Crystal & measured & Functional & Remark & Result \\
\hline
PbS (100) (Fm$\bar{3}$m) grown on SrZrO$_{3}$ (100) (Pm$\bar{3}$m), lattice match 3 & - & r2SCAN+rVV10 with HSE06 band edges & - & hole barrier from PbS into SrZrO$_{3}$ 2.30 eV; electron barrier from SrZrO$_{3}$ into PbS -2.10 eV \\
Ag (100) (Fm$\bar{3}$m)/Ge (100) (Fd$\bar{3}$m) & Ag on Ge: Schottky barrier for electrons 0.54 eV (300 K) & r2SCAN+rVV10 with HSE06 band edges & this method failed a lab check: a barrier's change between two metals on one substrate & electron Schottky barrier 0.635 eV; hole Schottky barrier 0.0356 eV \\
Cmcm CsCuO(110) on P-3m1 Ba5Nb4O15(0001) & - & r2SCAN+rVV10 with HSE06 band edges & - & hole barrier from CsCuO into Ba$_{5}$Nb$_{4}$O$_{15}$ 2.11 eV; electron barrier from Ba$_{5}$Nb$_{4}$O$_{15}$ into CsCuO 0.199 eV \\
Ba$_{2}$NF (10$\bar{1}$4) (R$\bar{3}$m)/Sr$_{2}$ZnN$_{2}$ (001) (I4/mmm) junction & - & r2SCAN+rVV10 & - & interfacial work of separation 1.22 J m⁻²; shortest film–substrate distance 2.53 Å; interfacial dipole 1.21 eV \\
NbRh$_{3}$ (110) (Pm$\bar{3}$m)/AlGaN$_{2}$ (100) (Pmc2$_{1}$) [wurtzite (11-20)] & - & r2SCAN+rVV10 with HSE06 band edges & this method failed a lab check: a barrier's change between two metals on one substrate & electron Schottky barrier 2.09 eV; hole Schottky barrier 2.30 eV \\
F-43m ZnS(110) on P63/mmc BN(0001) & - & r2SCAN+rVV10 & - & interfacial work of separation 0.251 J m⁻²; shortest film–substrate distance 3.26 Å; interfacial dipole 0.154 eV \\
amorphous SiO2/HfO2 with an oxide layer of 75% Ba and 25% Ge & - & r2SCAN meta-GGA & a learned potential made the glass & thickness increase 3.01 Å; energy per cation relative to the crystalline oxide -1.24 eV \\
Fd-3m Si(110) on R-3m CaCN2(01-12), fit 2 & - & r2SCAN+rVV10 & - & interfacial work of separation 1.11 J m⁻²; shortest film–substrate distance 2.00 Å; interfacial dipole 3.35 eV \\
monolayer SnSe on RhTe2 & - & r2SCAN+rVV10 with HSE06 band edges & this method failed a lab check: a barrier's change between two contacts, against spectra & electron Schottky barrier 1.31 eV; hole Schottky barrier 0.236 eV \\
KSnAs (10$\bar{1}$0) (P6$_{3}$mc)/GaSb (110) (F$\bar{4}$3m) junction & - & r2SCAN+rVV10 & - & interfacial work of separation 0.577 J m⁻²; shortest film–substrate distance 2.71 Å; interfacial dipole -1.52 eV \\
Mo (100) contact to 1L α-In$_{2}$Se$_{3}$ (tetrahedral In down) & - & r2SCAN+rVV10 with HSE06 band edges & the sheet didn't stay whole; this method failed a lab check: a barrier's change between two contacts, against spectra & electron Schottky barrier 0.429 eV; hole Schottky barrier 1.11 eV \\
InAs (111)A (F$\bar{4}$3m)/Zn$_{2}$SiO$_{4}$ (21$\bar{3}$1) (R$\bar{3}$) junction & - & r2SCAN+rVV10 & - & interfacial work of separation 0.928 J m⁻²; shortest film–substrate distance 2.16 Å; interfacial dipole -0.620 eV \\
Fe (110) (Im$\bar{3}$m)/BeTe (110) (F$\bar{4}$3m) junction & - & r2SCAN+rVV10 & this method failed a lab check: work of separation & interfacial work of separation 1.96 J m⁻² \\
NbGa$_{3}$ (112) (I4/mmm)/AlN (11$\bar{2}$0) (P6$_{3}$mc) & - & r2SCAN+rVV10 with HSE06 band edges & this method failed a lab check: a barrier's change between two metals on one substrate & electron Schottky barrier 2.72 eV; hole Schottky barrier 2.92 eV \\
PtCoO$_{2}$ (01$\bar{1}$2) (R$\bar{3}$m)/MgCl$_{2}$ (0001) (P$\bar{3}$m1) junction & - & r2SCAN+rVV10 & this method failed a lab check: work of separation & interfacial work of separation 0.330 J m⁻² \\
Nb$_{2}$AlC (10$\bar{1}$0) (P6$_{3}$/mmc)/BaTiF$_{6}$ (11$\bar{2}$0) (R$\bar{3}$m) junction & - & r2SCAN+rVV10 & this method failed a lab check: work of separation & interfacial work of separation 0.455 J m⁻² \\